DFT results

We ran r2SCAN+rVV10 on U$_2$TlLi$_3$Se$_6$ (space group C2/m) and found that its d$_{NN}$(Li–Se) is 2.68 Å, its d$_{NN}$(U–Se) is 2.69 Å and its d$_{NN}$(Tl–Se) is 3.19 Å. When SnGa$_6$Zn$_2$ (space group P4/mmm) is calculated with r²SCAN, the shortest Zn–Zn bond length is 2.48 Å, the d$_{NN}$(Zn–Ga) is 2.68 Å, the shortest Ga–Ga bond length is 2.78 Å and the d$_{NN}$(Zn–Sn) is 3.04 Å.